{"compound": "alpha-GaN", "system": "Ge_Ga-V_Ga complex, charge 0, spin 1, about C1 symmetry, nucleus: Ga with 4 N at 1.92 to 1.97 Å, 4.76 Å from the atom with the most spin", "method": "DD-PBE0 on HSE06 geometries", "⁶⁹Ga quadrupolar coupling constant C_Q [MHz]": -13.4, "site spin magnetisation (Voronoi-cell integration) [electrons]": -0.004}
{"compound": "monoclinic Ga2O3", "system": "Al_Ga-V_Ga complex, charge -1, spin 1, on the Ga site with 4 O at a mean 1.84 Å and the Ga site with 4 O at a mean 1.84 Å, about C2h symmetry, nucleus: Ga with 6 O at 1.92 to 2.09 Å, 1.97 Å from the atom with the most spin, mean of 4 alike", "method": "HSE", "⁶⁹Ga quadrupolar coupling constant C_Q [MHz]": 11.9, "quadrupolar asymmetry parameter η_Q": 0.16, "site spin magnetisation (Voronoi-cell integration) [electrons]": -0.006, "atomic s spin population ρ_s (PAW sphere) [electrons]": -0.005, "spin-up minus spin-down p occupation in the atom's PAW sphere [electrons]": -0.007, "N_d↑ − N_d↓ in the atom's PAW sphere [electrons]": 0.002}